Calculated properties

Sn2S3, sheet; TPSS; calculated largest gap near EF: 1.197 eV; calculated E_gap (HOMO-LUMO): 1.197 eV
tetragonal Ba3NiN2O (P4/mmm, tetragonal); DFT (r2SCAN); calculated largest gap near EF: 0.492 eV; calculated E_gap (HOMO-LUMO): 0.492 eV
orthorhombic V3SiC (Cmcm, orthorhombic); r2SCAN+D3(BJ)-ATM; density of states N(E) averaged over approximately EF ± 0.4 eV: 0.576 states/eV per atom
sphalerite (ZnS), Ta_Zn, 1-in-27 replacement; hybrid DFT (HSE06) (remark: doubtful: the k-mesh, or the interpolation on it, may be too coarse); calculated largest gap near EF: 1.641 eV; total spin moment per cell: 3 Bohr magnetons; highest spin moment of any atom: 1.128 Bohr magnetons; vs measured: undoped ZnS (β, F-43m): band gap 3.6 eV (0 K)
CuSnAsS4 (Imma); hybrid DFT (HSE06); calculated largest gap near EF: 0.701 eV; calculated E_gap (HOMO-LUMO): 0.701 eV
monoclinic Ga4N3As (Cm, monoclinic), Mg_Ga (next to 3 N), 1-in-16 replacement; DFT (LDA); density of states N(E) averaged over approximately EF ± 0.4 eV: 0.063 states/eV per atom
tetragonal Co5Pd3 (I4/mmm, tetragonal), V_Pd[0] (next to 10 Co and 2 Pd), Pd-rich limit, 32-atom supercell; GAM (remark: doubtful: it includes the strain energy of another functional's geometry); energy of formation: 2.01 eV
(110)-oriented orthorhombic Ga3PAs2 surface (C2221, orthorhombic), thickness t = 5.3 Å; WC (remark: doubtful: the cells may differ in a second way, such as a distortion that only some of them made, so their differences needn't come from the stated change); calculated band gap: 1.26 eV
trigonal UPdGa (P31m, trigonal), V_Pd[0] (next to 6 Ga and 3 U), calculated in a cell of 27 atoms; DFT (LDA); density of states N(E) averaged over approximately EF ± 0.4 eV: 2.060 states/eV per atom; near-EF spin polarization: 60.63 %; total spin moment per cell: 18.46 Bohr magnetons; highest spin moment of any atom: 1.881 Bohr magnetons
tetragonal Rb2SiH5F (I4mm, tetragonal), V_F[0], calculated in a cell of 36 atoms; SOGGA; total spin moment per cell: 1 Bohr magnetons; highest spin moment of any atom: 0.097 Bohr magnetons
C54 TiGe2 (Fddd); PET-MAD-S 1.6 (machine-learned potential); enthalpy of formation: -0.40 eV per atom
tetragonal ZnCdGa (P4/nmm, tetragonal); DFT (r2SCAN); V/N: 18.7 Å3/atom
monoclinic BeCdSnPbAs4 (C2, monoclinic); DFT (r2SCAN); alloy formation enthalpy from the I-4 parent compounds BeCdSn2As4 and BeCdPb2As4: 7.403 meV/atom
(100)-oriented monoclinic In3GaAl2N6 surface (C2, monoclinic), thickness t = 14.9 Å; HSEsol; ionization potential (IP): 5.92 eV
tetragonal WPd5Cu4 (P4/mmm, tetragonal), V_W[0], 40-atom supercell, elemental reference states; DFT (r2SCAN); energy of formation: 1.72 eV
tetragonal TiIr2Al (I4/mmm, tetragonal), Ag_Ir, 1-in-16 replacement; DFT-PBEsol; ΔE_sub: 2.19 eV
triclinic Zr3MoC2N2 (P1, triclinic); SCAN+rVV10; density of states N(E) averaged over approximately EF ± 0.4 eV: 0.361 states/eV per atom
Mg4Al3GaTe4Se6 (Cm); PET-OMAD-S+D3(BJ) (machine-learned potential); bulk modulus B: 45 GPa
rhombohedral ordered Cd0.625Zn0.375Se0.25Te0.75 (R3m, rhombohedral), Se_i[0], 48-atom supercell, elemental reference states; r2SCAN+SOC (remark: doubtful: it includes the strain energy of another functional's geometry); energy of formation: 0.80 eV
orthorhombic YFeO3 (Pnma), (001) surface, 5.1 Å film; hybrid DFT (HSE06) (remark: doubtful: the run may have ended in a false, metastable or unconverged electronic or spin state); highest spin moment of any atom: 2.643 Bohr magnetons
(111)-oriented cubic VRu3 surface (Pm-3m, cubic), thickness t = 13.0 Å; DFT (r2SCAN); specific surface energy: 2.34 J/m^2
monoclinic CdZnSiO4 (P2/m, monoclinic); vdW-DF (remark: doubtful: it includes the strain energy of another functional's geometry); enthalpy of formation: -1.81 eV per atom
cubic PdTl2F6 (Fm-3m, cubic), In_Tl, 1-in-8 replacement; DFT (LDA) (remark: doubtful: it includes the strain energy of another functional's geometry); ΔE_sub: 0.41 eV
(11-20)-oriented trigonal Hf2CN4 surface (P-3m1, trigonal), thickness t = 3.5 Å; mTASK; CBM depth below vacuum: 1.52 eV
(110)-oriented tetragonal Sc3TiIr4 surface (P4/mmm, tetragonal), thickness t = 4.4 Å; r2SCAN+SOC (remark: doubtful: it includes the strain energy of another functional's geometry); specific surface energy: 1.88 J/m^2
rhombohedral Ba2SrTeO6 (R-3, rhombohedral), Y_Ba, 1-in-8 replacement; DFT (r2SCAN); unit-cell parameter a: 6.121 Å; unit-cell parameter c: 14.75 Å; relative change in volume per atom: 0.287 %
LaAg3Zn2 (P6/mmm), neutral La vacancy, 36-atom cell, from the pure elements; DFT (r2SCAN); energy of formation: 2.53 eV
brownmillerite Sr2In2O5 (Ima2, orthorhombic), K_Sr, K doping level: 25%; B1WC (remark: doubtful); total spin moment per cell: 0.500 Bohr magnetons; highest spin moment of any atom: 0.141 Bohr magnetons
(010)-oriented monoclinic Ba2CaUO6 surface (P21/c, monoclinic), thickness t = 12.2 Å; HSEsol; calculated minimum direct band gap: 3.458 eV
(11-20)-oriented trigonal TaWMo2P4 surface (P3m1, trigonal), thickness t = 8.1 Å; r2SCAN+SOC; calculated band gap: 0.00 eV
TiAl2 (I41/amd); OFR2; density of states N(E) averaged over approximately EF ± 0.4 eV: 0.441 states/eV per atom
monoclinic ordered Mg2.5Zn0.5In (C2/m, monoclinic), In_Mg[0] (next to 4 In, 6 Mg and 2 Zn), 32-atom supercell, elemental reference states; DFT (LDA) (remark: doubtful: it includes the strain energy of another functional's geometry); energy of formation: -0.04 eV